First-principles data

La4Li2Pd3Pt3 [I4/mmm, tetragonal] | r2SCAN | mean density of states in a window of roughly ±0.4 eV centred on EF: 0.378 states/eV per atom
Y4Hf3ZrBi4 [C2/m] | HSE06 | mean density of states in a window of roughly ±0.4 eV centred on EF: 0.758 states/eV per atom
P2S2Se [Immm, orthorhombic] | r2SCAN | mean density of states in a window of roughly ±0.4 eV centred on EF: 0.305 states/eV per atom
tantalum mononitride [Pm-3m, cubic] | r²SCAN+SOC | mean density of states in a window of roughly ±0.4 eV centred on EF: 0.618 states/eV per atom